[r²SCAN] vacant arsenic site near the boundary between the Al2O3 overlayer and gallium-terminated GaAs(001), 1.7 Å into the GaAs from interface 1, the upper cation-terminated (001) face of GaAs against Al2O3 (remark: one site in one model; a metastable level in HSE06; the defect moves or rebonds away from this site; includes a wider rearrangement of the stack; a lower state of another sort isn't counted; the same calculation in HSE06 missed its lab check): trap energy ET − EV for the +1/0 transition, with respect to the GaAs valence band = 0.64 eV